Ti at the Σ7 (0001) twist grain boundary in hcp Ru, substituting for Ru, 2.26 solute atoms per nm²
functional: r²SCAN
remark: the solute changed the boundary's structure
minimum Ti-Ru internuclear distance: 2.49 angstrom
Ti solute Bader net charge: 1.45 e
expansion normal to the boundary relative to the clean boundary: 0.04 angstrom